DFT results

compound	symmetry	functional	result	experimental value
FeRuSb	F4̄3m, cubic	r2SCAN+rVV10	volume 18 A^3/atom	-
dipotassium magnesium dicarbonate	R3̄m, rhombohedral	r2SCAN+rVV10	density ρ 2.86 g cm⁻³; energy relative to the most stable decomposition products -16 meV/atom; cohesive energy E_c 5.40 eV atom⁻¹	density = 2.671 g/cm³ (single crystal)
VIBr₂	P1̄, triclinic	r2SCAN+U	formation energy -0.9 eV atom⁻¹	-
ScInTe2	P-3m1	r2SCAN+rVV10	K_0 36 GPa	-